First-principles data

Within DFT-PBE, Sc2Te (P4/nmm) is found to have a largest atomic moment of 0.41 μB, a magnetisation of 0.00 T, a size of the spin polarisation at Fermi level of 0.0 % and a lead of parallel spins over the best other order of -1 meV per magnetic atom.
Ca2GdF7 (Immm) was studied in DFT-r2SCAN (remark: the magnetic order is undecided), where its largest atomic moment equals 6.87 μB, its magnetisation equals 0.64 T and its lead of parallel spins over the best other order equals 0.0 meV per magnetic atom.
AgMoF4 (I41md) was studied in r²SCAN+U, where its largest atomic moment equals 1.65 μB, its magnetisation equals 0.00 T and its lead of parallel spins over the best other order equals -12 meV per magnetic atom.
Within r²SCAN+rVV10, CuZrF6 (P-1) is found to have a largest atomic moment of 0.81 μB, a magnetisation of 0.00 T and a lead of parallel spins over the best other order of -1 meV per magnetic atom.
CsCaCo4P4 (P4/mmm) was studied in DFT-r2SCAN (remark: the magnetic order is undecided), where its largest atomic moment equals 0.46 μB, its magnetisation equals 0.11 T, its size of the spin polarisation at Fermi level equals 20 % and its lead of parallel spins over the best other order equals 0.0 meV per magnetic atom.
Within r²SCAN+rVV10, Cs2NaMoCl6 double perovskite (Fm-3m) is found to have a largest atomic moment of 2.04 μB, a magnetisation of 0.00 T and a lead of parallel spins over the best other order of -5 meV per magnetic atom.
Within DFT-r2SCAN, La3MnAs3O (R3m) is found to have a largest atomic moment of 3.55 μB, a magnetisation of 0.00 T and a lead of parallel spins over the best other order of -107 meV per magnetic atom.
ThNi2Pt3 (Imm2) was studied in DFT-r2SCAN, where its largest atomic moment equals 0.61 μB, its magnetisation equals 0.00 T, its size of the spin polarisation at Fermi level equals 0.0 % and its lead of parallel spins over the best other order equals -7 meV per magnetic atom.